First-principles data

Task: estimate the DFT-PBEsol result for CaLa2SnO [P4/mmm].
Answer: density of states within about 0.4 eV of the Fermi level 0.744 states/eV per atom

Q: What does DFT-PBEsol give for a neutral sulfur vacancy in shandite-type Pd3Tl2S2 (28-atom supercell)?
A: The density of states within about 0.4 eV of the Fermi level is 0.545 states/eV per atom.

Q: What does MGGAC give for YURh4B4C2 [Cmmm]?
A: The density of states within about 0.4 eV of the Fermi level is 0.318 states/eV per atom, the spin polarisation near the Fermi level is 26.75 % and the largest spin moment on one atom is 2.318 μB.

Q: What does DFT-PBEsol give for a manganese-for-titanium substitution in TiPo [P63/mmc] (1 out of 18)?
A: The density of states within about 0.4 eV of the Fermi level is 0.988 states/eV per atom, the spin polarisation near the Fermi level is 0.37 %, the net spin moment of the cell is 3.37 μB and the largest spin moment on one atom is 3.590 μB.

Task: estimate the DFT-HSE06 result for AgSn2Sb3 [Cc].
Answer: density of states within about 0.4 eV of the Fermi level 0.083 states/eV per atom

Task: estimate the DFT (LDA) result for a mercury-for-aluminum substitution in UCoAl [P-62m] (1 out of 9).
Answer: density of states within about 0.4 eV of the Fermi level 1.723 states/eV per atom, spin polarisation near the Fermi level 27.27 %, net spin moment of the cell 7.131 μB and largest spin moment on one atom 0.950 μB

Q: What does rMS-RPBEl give for a manganese-for-hafnium substitution (14-fold site) in Hf3GaC [Cmcm] (dopant: Mn, 8.33%) (remark: doubtful: the run may have ended in a false, metastable or unconverged electronic or spin state)?
A: The density of states within about 0.4 eV of the Fermi level is 0.619 states/eV per atom, the spin polarisation near the Fermi level is -0.91 %, the net spin moment of the cell is 0.419 μB and the largest spin moment on one atom is 0.272 μB.

Q: What does DFT-PBEsol give for KVF2Cl2 [P4/mmm]?
A: The density of states within about 0.4 eV of the Fermi level is 0.420 states/eV per atom, the spin polarisation near the Fermi level is 99.99 % and the largest spin moment on one atom is 1.473 μB.

Task: estimate the DFT-HSE06 result for a neutral silver vacancy (site 7 of 7) in Ag14GaSn [Amm2] (32-atom supercell).
Answer: density of states within about 0.4 eV of the Fermi level 0.248 states/eV per atom

Q: What does BLYP give for Na4TcO5 [I4] (remark: doubtful: the cells may be in different spin or electronic states, so their differences needn't come from the stated change)?
A: The density of states within about 0.4 eV of the Fermi level is 0.450 states/eV per atom.

Task: estimate the DFT-r2SCAN result for Au substituting for Ir (next to 6 Ir, 2 Ru and 5 Si) in RuIr3Si2 [Pmc21] (1 in 12).
Answer: density of states within about 0.4 eV of the Fermi level 0.465 states/eV per atom

Task: estimate the DFT-HSE06 result for a neutral silicon vacancy in YPd5Si [P4/mmm] (28-atom supercell).
Answer: density of states within about 0.4 eV of the Fermi level 0.242 states/eV per atom

Task: estimate the OFR2 result for ScFe12 [Immm].
Answer: density of states within about 0.4 eV of the Fermi level 0.857 states/eV per atom, spin polarisation near the Fermi level -17.46 % and largest spin moment on one atom 2.666 μB

Task: estimate the DFT-r2SCAN result for IrNi6Cu2Ag3 [Immm].
Answer: density of states within about 0.4 eV of the Fermi level 0.939 states/eV per atom, spin polarisation near the Fermi level -53.15 % and largest spin moment on one atom 0.813 μB

Task: estimate the TM result for VAu3 [Pmmn].
Answer: density of states within about 0.4 eV of the Fermi level 0.773 states/eV per atom and largest spin moment on one atom 2.066 μB

Q: What does DFT (LDA) give for a neutral Mo vacancy (15-fold site) in Mo4Cr3 [P6/mmm] (28-atom cell)?
A: The density of states within about 0.4 eV of the Fermi level is 0.986 states/eV per atom.

Task: estimate the HISS result for a neutral molybdenum vacancy (next to 3 C and 3 N) in NbMo3C2N2 [P-6m2] (32-atom supercell).
Answer: density of states within about 0.4 eV of the Fermi level 0.214 states/eV per atom

Task: estimate the DFT-PBEsol result for neutral antisite niobium on the tantalum sublattice in TaNb4Ge3 [C2/c] (32-atom supercell).
Answer: density of states within about 0.4 eV of the Fermi level 0.551 states/eV per atom

Task: estimate the DFT-HSE06 result for Li substituting for Zn in ZnInSn [F-43m] (1 in 8).
Answer: density of states within about 0.4 eV of the Fermi level 0.362 states/eV per atom

Q: What does DFT-r2SCAN give for an antimony-for-tin substitution in PbSn2HgTe4 [Pmmm] (1 out of 8) (remark: doubtful: the cells may differ in a second way, such as a distortion that only some of them made, so their differences needn't come from the stated change)?
A: The density of states within about 0.4 eV of the Fermi level is 0.248 states/eV per atom.

Task: estimate the HSE12 result for a gold-for-palladium substitution in PdCuAl2 [Fm-3m] (1 out of 8).
Answer: density of states within about 0.4 eV of the Fermi level 0.160 states/eV per atom

Task: estimate the r2SCAN+SOC result for Hf substituting for Zr in Zr2PtSi2 [C2/m] (1 in 14).
Answer: density of states within about 0.4 eV of the Fermi level 0.504 states/eV per atom

Task: estimate the DFT-r2SCAN result for a mercury-for-indium substitution in Mg9AgIn2 [P4/mmm] (1 out of 8).
Answer: density of states within about 0.4 eV of the Fermi level 0.382 states/eV per atom

Q: What does LAK give for MoNi2Si3 [Pmc21]?
A: The density of states within about 0.4 eV of the Fermi level is 0.240 states/eV per atom.

Q: What does vdW-DF3-opt1 give for a neutral Au-on-Pd antisite in PdAu [C2/m] (36-atom cell) (remark: doubtful: the average over energy may be far from the value at the Fermi level itself, and can even change the other way)?
A: The density of states within about 0.4 eV of the Fermi level is 0.871 states/eV per atom.

Task: estimate the DFT-HSE06 result for the neutral boron interstitial in Ca3Pd2 [P4/mbm] (30-atom supercell).
Answer: density of states within about 0.4 eV of the Fermi level 0.402 states/eV per atom

Q: What does DFT-PBEsol give for a beryllium-for-palladium substitution in Pd2In3 [P-3m1] (1 out of 18)?
A: The density of states within about 0.4 eV of the Fermi level is 0.264 states/eV per atom.

Q: What does r2SCAN+rVV10 give for a lithium-for-gold substitution in Sr2Pt3AuSi4 [P-4m2] (1 out of 4)?
A: The density of states within about 0.4 eV of the Fermi level is 0.402 states/eV per atom.

Q: What does AM05 give for Ba8SrPt4 [P-1]?
A: The density of states within about 0.4 eV of the Fermi level is 0.584 states/eV per atom.

Q: What does DFT (LDA) give for Cs2TaI6 [Fm-3m]?
A: The density of states within about 0.4 eV of the Fermi level is 0.744 states/eV per atom.

Q: What does r2SCAN+SOC give for a neutral gallium vacancy (9-fold site) in YPd6Ga4 [P-6m2] (33-atom supercell)?
A: The density of states within about 0.4 eV of the Fermi level is 0.382 states/eV per atom.

Q: What does r2SCAN+rVV10 give for Ba6Pt2PdAu [R3]?
A: The density of states within about 0.4 eV of the Fermi level is 0.587 states/eV per atom.